We ran r2SCAN on the SrRuIrSi2 (100) surface (I-4m2) (12.5-Å-thick slab) and found that its mean distance to the nearest neighbour is 2.524 Å, its distance between the film's outermost nuclei is 10.94 Å and its shortest distance between two atoms is 2.320 Å. When LaPtAs (P-6m2) is calculated with r2SCAN, the lattice constant a is 4.364 Å and the lattice constant c is 4.102 Å.